MgRh4Se8 [No. 216]; DFT-r2SCAN; electrons per atom (filled shells, Rh 4d): 7.9; band centre from the Fermi level (filled shells, Rh 4d): -2.41 eV; electrons per atom (filled shells, Se 4p): 4.4; band centre from the Fermi level (filled shells, Se 4p): -3.04 eV